DFT results

Si(001)-(2×1) slab with the remaining surface sites passivated by hydrogen, band of the Si-H stretch of SiH bonded to Ge and two Si (one mode per cell) at the reacting site after the step SiH4(g) → SiH3* + H* (at the two atoms of one dimer (bare Si and bare Ge)), 2.4 nm² supercell / r2SCAN+rVV10 (remark: the product may have lower forms) / band position (harmonic approximation) 2154 cm-1 / anharmonic wavenumber ν̃_anh (Morse approximation) 2073 cm-1 / ω_harm (D in place of H) 1549 cm-1
α-cristobalite SiO₂(101) surface with 4.9 single silanol groups per nm², band of the bend of OH bonded to Si (the 2nd highest in wavenumber of 3 such; one mode per cell) at the reacting site after the step O-H* + HfCp(NMe2)3 → O-Hf(C5H5)(NMe2)2* + HNMe2, 1.6 nm² supercell / r2SCAN+rVV10 (remark: such values missed their lab check in r2SCAN+rVV10; the product may have lower forms) / band position (harmonic approximation) 1032 cm-1 / ω_harm (D in place of H) 786 cm-1
β-Si₃N₄ [P6₃/m, #176], Al-H pair (Al_Si–Hᵢ), charge 0, C1 symmetry, local vibrational mode: the 2nd highest of 5, a bend or wag of H across its bond to N / HSE06 at r2SCAN's lattice / harmonic wavenumber ν̃ 1387 cm-1
monoclinic HfO₂ [P2₁/c, #14], interstitial C, charge +4, C1 symmetry, local vibrational mode: the 2nd highest of 4 / r2SCAN (remark: its lab check passed, but had no case like this; the structure may be metastable in r2SCAN) / harmonic wavenumber ν̃ 1022 cm-1 / harmonic frequency with ¹³C substituted for ¹²C at the defect C atom 991 cm-1 / harmonic frequency ω with an O atom 1.39 Å away from the defect's C labeled as ¹⁸O instead of ¹⁶O 1016 cm-1